Relaxed structures from a DFT study of the reaction SiH3N(CH3)2* → N(CH3)2* + SiH3* on Ni-terminated δ-Ni2Si(100) (axes b < a < c) precovered with 2.9 PF3 per nm²

They can include metastable forms and reference structures, such as a clean host or a free molecule. Learned potentials proposed many of the starting structures, and made any amorphous part.

A slab (F9Ni48P3Si24), relaxed in rev-vdW-DF2 with the first 32 atoms held:
84
Lattice="10.2355 0 0 -0.551 10.2207 0 0 0 22.5" pbc="T T F"
Ni 0.311 1.679 6
Ni 7.85 4.234 6
Ni 5.154 6.789 6
Ni 2.457 9.344 6
Ni 4.737 0.949 6.646
Ni 2.041 3.504 6.646
Ni 9.58 6.059 6.646
Ni 6.883 8.614 6.646
Si 9.008 0.055 6.872
Si 6.311 2.61 6.872
Si 3.615 5.165 6.872
Si 0.918 7.72 6.872
Si 2.542 1.332 7.232
Si -0.155 3.887 7.232
Si 7.384 6.443 7.232
Si 4.687 8.998 7.232
Ni 8.507 2.226 7.459
Ni 5.81 4.782 7.459
Ni 3.114 7.337 7.459
Ni 0.417 9.892 7.459
Ni 6.777 0.401 8.104
Ni 4.081 2.956 8.104
Ni 1.384 5.511 8.104
Ni 8.923 8.067 8.104
Ni 0.762 2.154 8.508
Ni 8.3 4.709 8.508
Ni 5.604 7.264 8.508
Ni 2.907 9.819 8.508
Ni 9.268 0.329 9.154
Ni 6.571 2.884 9.154
Ni 3.874 5.439 9.154
Ni 1.178 7.994 9.154
Si 4.995 1.226 9.332
Si 2.303 3.776 9.331
Si 9.84 6.335 9.319
Si 7.144 8.889 9.319
Si 0.665 10.154 9.721
Si 8.729 2.456 9.801
Si 6.043 5.027 9.784
Si 3.331 7.571 9.8
Ni 2.78 1.583 9.926
Ni 0.073 4.126 9.913
Ni 7.635 6.707 9.914
Ni 4.913 9.238 9.913
Ni 4.498 3.397 10.53
Ni 7.163 0.836 10.574
Ni 1.797 5.92 10.573
Ni 9.425 8.596 10.601
Ni 7.88 4.277 11.048
Ni 5.196 6.821 11.048
Ni 0.346 1.612 11.066
Ni 2.389 9.375 11.066
Ni 9.56 6.037 11.537
Ni 6.862 8.593 11.537
Ni 4.703 0.895 11.553
Ni 1.99 3.467 11.553
Si 2.511 1.299 12.235
Ni 8.481 2.208 12.219
Si 6.235 2.521 12.237
Si -0.178 3.869 12.236
Ni 5.769 4.738 12.229
Si 3.53 5.084 12.236
Si 7.357 6.414 12.231
Ni 3.097 7.31 12.219
Si 0.854 7.66 12.164
Si 4.67 8.974 12.236
Si 8.401 10.208 12.164
Ni 0.398 9.871 12.636
Ni 4.031 2.904 12.863
Ni 8.86 8 12.894
Ni 6.76 0.352 12.962
Ni 1.336 5.491 12.962
P 0.567 10.047 14.695
P 6.729 0.29 15.033
P 1.279 5.453 15.033
F 0.776 1.203 15.383
F 1.96 9.777 15.381
F -0.314 9.118 15.631
F 5.471 0.86 15.798
F 1.918 4.226 15.794
F -0.118 5.472 15.769
F 6.276 9.117 15.767
F 7.848 1.045 15.852
F 1.972 6.61 15.854
